Calculated properties

| Compound | Symmetry | Case | Method | Remark | Result |
|---|---|---|---|---|---|
| single Cu adatom at a B-type step on Cu(111) with Ag in every other edge site | - | - | transition-state theory on PBEsol with r2SCAN+rVV10's prefactor | the same calculation in r2SCAN+rVV10 missed its lab check on barriers; the adatom is metastable, as it's lower once it enters or rearranges the surface; the added element's arrangement is assumed | rate per path of hopping along the step's foot (25 °C) 1100 s⁻¹; rate per path of hopping along the step's foot (100 °C) 85000 s⁻¹; rate per path of hopping along the step's foot (250 °C) 1.2e+07 s⁻¹; rate per path of hopping along the step's foot (400 °C) 1.8e+08 s⁻¹ |
| Al(CH3)2Cl2* on Al-terminated Al3Ti(110) | - | - | r2SCAN+rVV10//rev-vdW-DF2 | the same calculation in rev-vdW-DF2 missed its lab check | formation energy (against Al(s), CH4(g), HCl(g) and H2(g)) -2.46 eV |
| non-crystalline InGaZnO4 formed by cooling at 3 kelvin per picosecond | - | In atom (bonded to 5 O and 1 H; to 5 O without the defect; 1.86 Å from the defect) at interstitial H (charge -1; as H on metal; nearest metals Zn at 1.8 Å, In at 1.9 Å, Zn at 2.5 Å, In at 3.4 Å and Zn at 3.5 Å) | DFT-r2SCAN | not checked against measurements; a learned potential made the glass; usually not the lowest form at this charge; includes a lasting rearrangement of the glass; without the cell's charged background, about 0.2 eV higher per unit of positive charge; with the core hole its sign may differ | initial-state In 1s binding-energy shift (relative to its element's mean in the defect-free film) 0.49 eV; initial-state In 1s binding-energy shift (relative to the same atom without the defect) 0.44 eV |
| zirconium on the hafnium sublattice at the 90-degree head-to-tail (011) domain wall in Pca21-phase HfO2 | - | twinned by (a,c,b) so that b and c swap, net defect charge 0, site (0, 0, 0) of the nonpolar prototype cell, 74 Å² of domain wall for each defect, wall propagation with oxygens staying within their cation tetrahedra | r2SCAN on r2SCAN+rVV10 geometries | not checked against measurements | barrier for the wall to step through the defect (easier direction) 0.055 eV; barrier for the wall to step through the defect (harder direction) 0.071 eV; highest overall climb for the wall to pass the defect (easier direction) 0.073 eV; highest overall climb for the wall to pass the defect (harder direction) 0.073 eV; barrier for the same area of wall without the defect 0.064 eV |
| bixbyite In2O3 | - | La on the In site, 24d Wyckoff site with 6 oxygen neighbors, average site–O distance 2.19 Å | DD-RSH-CAM | - | distance from the La atom to its nearest neighbour, O (charge +2) 2.30 Å; displacement of the La atom from the lattice site (charge +2) 0.17 Å; distance from the La atom to its nearest neighbour, O (charge +1) 2.23 Å; displacement of the La atom from the lattice site (charge +1) 0.08 Å; distance from the La atom to its nearest neighbour, O (charge 0) 2.29 Å; displacement of the La atom from the lattice site (charge 0) 0.06 Å |
| clean W(110) compared with amorphous SiO2 with an OH density of 4.1 nm⁻² | - | initial uptake of tetrakis(dimethylamido)zirconium after the inhibitor aniline (100 Pa; a full layer wherever it stays), partial pressure of the precursor: 10 Pa | transition-state theory on rev-vdW-DF2//r2SCAN+rVV10 (no better than guessing on published processes) | this method missed its lab check on sticking probabilities; first steps on ideal surfaces, not a film's selectivity; one patch of a glass that a learned potential made; the slab has a lower form; this approach missed its lab check on selectivity; uptake on SiO2 may be too high; uptake on W(110) is rough | log10 of the uptake rate on W(110) over that on SiO2 (150 °C) -6.3; log10 of the uptake rate on W(110) over that on SiO2 (250 °C) -7.2; log10 of the uptake rate on W(110) over that on SiO2 (350 °C) -7.8 |
| β-Si3N4(0001) (NH2: 6.0 nm⁻², NH: 6.0 nm⁻²) | - | band of the antisymmetric C-H stretch of CH3 bonded to N (the lower in wavenumber of 2 such; 2 modes per cell) at the reacting site after the step N-H* + Hf(NEtMe)4 → N-Hf(NEtMe)3* + HNEtMe, A_cell = 1.5 nm² | DFT-PBEsol | the product may have lower forms | mean length of the stretching bonds 1.113 Å |
| zinc blende AlN with Zn on 4.17% of the cation sites and Zr on 4.17% of the cation sites | - | stress-free, one quasi-random Al44Zn2Zr2N48 cell | DFT-r2SCAN | not checked against measurements | lattice constant a 4.406 Å |
| isolated system of one neutral hydrogen atom and one neutral indium atom | - | spin-polarized (unrestricted), lowest state found | scalar-relativistic PBE0 | unlike r2SCAN's | net number of unpaired spins (0.8 Å apart) 0.00 |
| amorphous In-Ga-O with In:Ga = 1:1 | - | O atom (bonded to 2 In and 1 Ga at 1.89 to 2.21 Å), melt-quench model no. 2, without defects | DFT-r2SCAN | such values missed their lab check; a learned potential made the glass | quadrupole coupling C_Q of ¹⁷O 2.88 MHz; field-gradient asymmetry η 0.82 |
| a-SiO2 (4.1 OH/nm²) | - | MoF6 adsorbed on a full inhibitor layer of bis(dimethylamino)dimethylsilane (bound by SiMe2(NMe2)2 + H* → SiC4H12N* + C2H7N; 2.1 per nm²), A = 1.45 nm², P = 10 Pa | transition-state theory on rev-vdW-DF2//r2SCAN+rVV10 | not checked against measurements; one patch of a glass that a learned potential made; the slab has a lower form; with estimated vibrations | log10 of the equilibrium fractional coverage by the intact molecule, ignoring reactions (400 °C) -7.8 |
| GaN | - | Ge on the Ga site adjacent to a Ga monovacancy, charge 0, spin 1, about C1 symmetry, nucleus: Ge with 4 N at 1.79 to 1.91 Å, part of the defect, 5.12 Å from the atom with the most spin | DFT-HSE06 | the isotropic part lacks core polarization | principal ⁷³Ge hyperfine value (smallest in size) 0.14 MHz; principal ⁷³Ge hyperfine value (middle in size) 0.19 MHz; principal ⁷³Ge hyperfine value (largest in size) 0.22 MHz |
| gaseous ZrF(NH2)⁻ | - | doublet, anion of: amidofluorozirconium | ωB97X-D3(BJ) | - | zero-point energy 0.664 eV; lowest harmonic wavenumber 96 cm-1; highest harmonic wavenumber 3653 cm-1 |
| tetragonal rutile SnO2 | - | O interstitial, charge +1, spin 1/2, about C1 symmetry, nucleus: Sn with 6 O at 1.96 to 2.11 Å, 2.11 Å from the atom with the most spin | DFT-HSE06 | - | net spin on the atom (in its Voronoi cell) 0.000 electrons; net s spin on the atom (in its PAW sphere) -0.001 electrons; net p spin on the atom (in its PAW sphere) -0.001 electrons; net d spin on the atom (in its PAW sphere) 0.002 electrons; net f spin on the atom (in its PAW sphere) 0.001 electrons |
| Si2N2O | #36 | Al on the Si site adjacent to a N monovacancy, charge +1, spin 1/2, about C1 symmetry, nucleus: Si with 1 O at 1.59 Å and 2 N at 1.69 to 1.70 Å, with the most spin | r2SCAN on HSE06 geometries | this charge is never the stable one; not fully relaxed; the isotropic part lacks core polarization | isotropic ²⁹Si hyperfine coupling a -264 MHz; axial ²⁹Si hyperfine coupling b (A∥ = a + 2b) -28.2 MHz |
| first transition state in the aqueous cleavage of the Si-O bond of Si(OH)-O at a corner of the cage Si4O6, whose other corners bear H (a cluster model of SiO2) by HF2⁻ | - | 3 further explicit waters, etchant at 1 mol/L, associative path; at this point: Si-F forms | B3LYP-D4/C-PCM | - | Si-O distance (bond to the leaving group) 1.670 Å; magnitude of the imaginary frequency 125 cm-1; Si-F distance (forming bond) 2.263 Å; angle between the forming bond and the bond to the leaving group 80 degrees |
| bare Mo(110) surface | - | reaction Mo(NtBu)2(NMe2)2 → Mo(NtBu)2(NMe2)* + NMe2* (Mo(NtBu)2(NMe2)2 = bis(tert-butylimido)bis(dimethylamido)molybdenum) at a full inhibitor layer of ethanol (bound by EtOH → C2H5O* + ½ H2; 5.9 per nm²), less one molecule per cell,, A = 1.54 nm², P = 10 Pa | transition-state theory on r2SCAN+rVV10 | not checked against measurements; a lower path may exist; a product has no bond to the surface, and might desorb; from a constrained structure, not a true saddle; the inhibitors move aside, over an unknown barrier; the product can fall back, so it assumes a further step that takes 1 s; the reference layer relaxed to a lower form; with estimated vibrations | log10 of the net rate per site in s⁻¹, ignoring competing reactions (150 °C) -24.0; log10 of the net rate per site in s⁻¹, ignoring competing reactions (250 °C) -20.9; log10 of the net rate per site in s⁻¹, ignoring competing reactions (350 °C) -19.7 |
| bare cubic TaN(100), distorted | - | reaction Hf(MeCp)2Me(OMe) → Hf(MeCp)2(OMe)* + Me* (Hf(MeCp)2Me(OMe) = methoxo(methyl)bis(methylcyclopentadienyl)hafnium), slab cell with a surface area of 1.54 nm² | RPBE//r2SCAN+rVV10 | not checked against measurements; a structure isn't fully relaxed; its electronic state is in doubt; the ideal slab's distortion is peculiar to this cell | reaction energy (from the separated reactants to the adsorbed products) 0.67 eV |
| free-standing ZrO2 slab (parent phase: monoclinic P21/c, orientation: (111), cation layers: 5) | - | F substituted for O at 2 F per O, 4 O replaced per 49 Å² on each face | one-shot HSE06 on r2SCAN+rVV10 orbitals and geometries | not checked against measurements | surface energy (mean of both faces, relative to the crystal and free HF and H2O at 0 K) -0.78 J/m²; energy relative to the bulk monoclinic (P21/c) phase and free HF and H2O at 0 K -241.4 meV per cation; energy change from the bare film (per O replaced by 2 F, taking up HF and giving off H2O, negative if favorable) -1.561 eV; change in ionisation energy from the bare film (from the bulk band edge, mean of both faces) 2.58 eV |
| a-Al2O3 (7.2 OH/nm²) | - | Ga atom (bonded to 3 C, and to O of the surface) of intact adsorbed GaMe3, coverage 0.90 × 10¹⁴ cm⁻² | HSE06 ΔSCF on r2SCAN+rVV10 geometries | not checked against measurements; one small patch, and a learned potential made the glass; the surface is metastable, as it has a lower form; a bond of the surface opens | core-level Ga 2p3/2 binding-energy shift (relative to Ga bonded to 3 C in gaseous GaMe3) -2.21 eV |
| TiN | - | migration of the Sn(Ti)–V(Ti) pair, path: the lowest for long-range travel | DFT-PBEsol | a rival form or path lies close; not checked against measurements | lowest principal value of the saddle's elastic dipole less the ground state's orientation average (positive if it expands the crystal) 4.6 eV; middle principal value of the saddle's elastic dipole less the ground state's orientation average (positive if it expands the crystal) 5.2 eV; highest principal value of the saddle's elastic dipole less the ground state's orientation average (positive if it expands the crystal) 27.2 eV |
| Hf5Sn3 | #193 | geometry optimized at the r²SCAN level | LAK | - | ballistic conductance per area (across the (0001) plane) 0.350 ×10¹⁵ S/m²; ballistic conductance per area (across the (10-10) plane) 0.221 ×10¹⁵ S/m²; ballistic conductance per area (across the (11-20) plane) 0.218 ×10¹⁵ S/m²; ballistic conductance per area (across the (10-11) plane) 0.315 ×10¹⁵ S/m² |
| gas-phase ion-pair formation e⁻ + GeF4(thf) → GeF3(thf)⁺ + F⁻ + e⁻ | - | thf: tetrahydrofuran | PBE0-D3(BJ)//ωB97X-D3(BJ) | not checked against measurements | thermochemical threshold energy at 0 K 8.54 eV |
| the reaction SiBr3I* → SiBr2I* + Br* on Si-terminated Mo3Si(110) | - | - | optB88-vdW//rev-vdW-DF2 | the same calculation in rev-vdW-DF2 missed its lab check; DFT didn't follow the whole path | activation barrier from the adsorbed reactant 0.02 eV; energy of the transition state relative to the gas-phase reactant -0.93 eV |
| one Cu adatom on strained Ru(0001) (εxx = εyy = +1.5%) | - | - | DFT-PBEsol | not checked against measurements | hopping diffusion barrier in the easiest direction 0.139 eV |
| gas-phase dissociative ionization e⁻ + IrMe(CO)3 → Ir(CO)3 + CH3⁺ + 2 e⁻ | - | - | r2SCAN-D4//ωB97X-D3(BJ) | not checked against measurements | thermochemical threshold energy at 0 K 12.72 eV |
| polar dissociation of an isolated TaH2Cl2 molecule to TaHCl2⁺ and H⁻ by electron impact | - | - | ωB97M-V//ωB97X-D3(BJ) | not checked against measurements | thermochemical threshold energy at 0 K 10.08 eV |
| bare Si(100) p(2×2) surface with tilted dimers | - | C atom (in CH3AlCl; bonded to 3 H and Al) of reacted AlMe2Cl (split into CH3AlCl (on Si) and CH3 (on Si)), coverage 0.85 × 10¹⁴ cm⁻² | r2SCAN on r2SCAN+rVV10 geometries | other products may be lower | Bader charge of C (ground state) -0.68 e; Bader charge of C (with the core hole, counting its charge) -1.38 e; adsorbate's gain of Bader electrons with the core hole (which overstates the charge transfer) 0.23 |
| Rh2Si | #62 | rhodium–silicon divacancy | PBEsol + transition-state theory with r2SCAN vibrations | the same calculation in r2SCAN missed its lab check on diffusion in compounds; a lower path may exist | log10 of the defect's own diffusion coefficient in cm²/s at 300 °C (along c) -12.6 |
| monoclinic β-Ga2O3 (C2/m) with 4.17% of the Ga atoms replaced by Hf (1.6×10²¹ cm⁻³) | - | neutral impurity under periodic boundary conditions, site surrounded by 6 O, site-symmetry group m (Cs), cell held at the undoped r2SCAN lattice, without spin-orbit coupling | LAK on r2SCAN geometries | the same calculation in HSE06 missed its lab check | optical effective mass along a (undoped host with as many electrons in rigid bands) 0.498 m_e; optical effective mass along b (undoped host with as many electrons in rigid bands) 0.478 m_e; optical effective mass normal to a and b (undoped host with as many electrons in rigid bands) 0.475 m_e |
| first transition state in the aqueous cleavage of the Si-O bond of Si(OH)3-OH by water | - | 3 further explicit waters, in pure water, associative path; at this point: Si-O forms | B3LYP-D4/C-PCM | - | Si-O distance (bond to the leaving group) 1.682 Å; magnitude of the imaginary frequency 152 cm-1; Si-O distance (forming bond) 2.264 Å; angle between the forming bond and the bond to the leaving group 178 degrees |
| polar orthorhombic (space group No. 29) Hf0.5Zr0.5O2 co-substituted with La (12.5% of cation sites) and Ti (6.25% of cation sites) plus compensating O-site vacancies (3.12% of O sites) | - | no applied stress, one SQS realization with cell contents Hf13Zr13La4Ti2O62 | r2SCAN+rVV10 | - | volume per cation site 34.78 Å³; mean polar displacement of the anions from their fluorite sites 0.215 Å |